r²SCAN molecular dynamics gives a recoiling Al atom in hexagonal aluminum nitride (AlN) [P63mc] (wurtzite structure, bonded to 4 N, 192-atom cell at 0 K, kicked along [0.78 0.11 -0.89 -1], 52° from pointing at a bonded neighbour, on a line that passes 1.0 Å from the Al atom 4.2 Å ahead) (remark: not checked against measurements; from the kinematics of one head-on collision with a free atom) a kinematic threshold energy Eth of incident H ions for any lasting lattice damage of 295 eV, a kinematic threshold energy Eth of incident He ions for any lasting lattice damage of 91.1 eV, a kinematic threshold energy Eth of incident B ions for any lasting lattice damage of 50.2 eV, a kinematic threshold energy Eth of incident F ions for any lasting lattice damage of 42.3 eV, a kinematic threshold energy Eth of incident Ar ions for any lasting lattice damage of 42.6 eV and a kinematic threshold energy Eth of incident As ions for any lasting lattice damage of 52.7 eV.

r²SCAN molecular dynamics predicts that a recoiling As atom in cubic gallium(III) arsenide (GaAs) [F-43m] (primary knock-on atom with 4 bonds to gallium, 0 K simulation cell of 144 atoms, launched roughly 3° off [110] and 33° from head-on toward a bonded neighbor, launch line passing 0.2 Å from the arsenic atom 4.0 Å ahead) (remark: not checked against measurements; from the kinematics of one head-on collision with a free atom) has a kinematic threshold energy Eth of incident H ions for any lasting lattice damage of 496 eV, a kinematic threshold energy Eth of incident He ions for any lasting lattice damage of 135 eV, a kinematic threshold energy Eth of incident B ions for any lasting lattice damage of 59.0 eV, a kinematic threshold energy Eth of incident F ions for any lasting lattice damage of 40.3 eV, a kinematic threshold energy Eth of incident Ar ions for any lasting lattice damage of 28.7 eV and a kinematic threshold energy Eth of incident As ions for any lasting lattice damage of 26.0 eV.